First-principles data

C interstitial near the interface of SiO2 on both c-plane faces of 4H-SiC (model no. 3), 1.5 Å into the 4H-SiC from interface 1, the Si face, (0001), of 4H-SiC against SiO2, bonded to 2 C + 1 Si at charge +2, bonded to 1 C + 3 Si at charge -2 by HSE06 (remark: one site in one model; the defect moves or rebonds away from this site; its depth differs with its charge; this method missed its lab check) → Hubbard U of the defect level, U_eff, with q = +1 as the middle charge state 1.00 eV, Hubbard U of the defect level, U_eff, with q = 0 as the middle charge state 1.15 eV
vacant Si site near the interface between a SiO2 overlayer and Si0.75Ge0.25(110) constrained to the in-plane lattice of Si, 8.7 Å into the Si0.75Ge0.25 from interface 1, at a site bonded to 4 Si by HSE06 (remark: one site in one model; a nearby site is lower; a lower state of another sort isn't counted; this method missed its lab check) → Hubbard U of the defect level, U_eff, with q = -1 as the middle charge state 0.06 eV